DFT-PBE run on AgCu5I6 (space group Pm), +1.5% axial strain along [010] at fixed cross-section finished: effective mass of electrons = 0.15 m₀
GFN1-xTB (tight binding) run on titanium dioxide(B), -1% [010] uniaxial strain (remark: doubtful) finished: effective mass of electrons = 2.41 m₀ [lab value: unstrained TiO2 (anatase, I41/amd): electron mass 1 m_e (approximate)]
DFT (LDA) run on BrCd2Cl3 (space group P3m1) finished: effective mass of electrons = 0.32 m₀
DFT-PBEsol run on Cr2CuK3O8 (space group P-3m1) finished: effective mass of electrons = 2.24 m₀
PBE+D3(BJ) run on In4S2SeTe (space group P3m1) (remark: doubtful: the gap is so narrow that the bands may be inverted) finished: effective mass of electrons = 0.08 m₀
DFT-PBE run on Sc4GaB2N7 (space group Cm), on the lattice of Sc4InB2N7 (remark: doubtful) finished: effective mass of electrons = 1.91 m₀
PBE+D3(BJ) run on MoS4W (space group Cm) (remark: doubtful) finished: effective mass of electrons = 0.58 m₀
DFT-r2SCAN run on layered perovskite Li2O7SrTa2 (space group I4/mmm) finished: effective mass of electrons = 0.45 m₀
PW91 run on SnSi3O8 (space group P2/m) finished: effective mass of electrons = 0.40 m₀
PBE+D3(BJ) run on As4I4SSe3 (space group Pm), at the lattice parameters of Sb4SSe3I4 finished: effective mass of electrons = 0.28 m₀
DFT (LDA) run on antiperovskite BiCa3N (remark: doubtful: the gap is so narrow that the bands may be inverted) finished: effective mass of electrons = 0.11 m₀
r2SCAN+rVV10 run on CO4Sn (space group Cc) finished: effective mass of electrons = 0.57 m₀
DFT-PBEsol run on MgO4Zn3 (space group P3m1), -3.6% equibiaxial strain in (0001) (remark: doubtful: the differences between the cells may be largely numerical noise or rounding) finished: effective mass of electrons = 0.20 m₀
DFT-r2SCAN run on galena (PbS) (space group Fm-3m), at 2 GPa finished: effective mass of electrons = 0.17 m₀ [lab value: PbS (Fm-3m) at ambient pressure: electron mass 0.1 m_e]
r2SCAN+rVV10 run on O9Pb3TiZr2 (space group Amm2), biaxially strained by -4.5% in the (100) plane, cell otherwise fixed (remark: doubtful) finished: effective mass of electrons = 0.30 m₀
WC run on Se10Ta3V (space group Amm2) (remark: doubtful: the gap is so narrow that the bands may be inverted) finished: effective mass of electrons = 2.64 m₀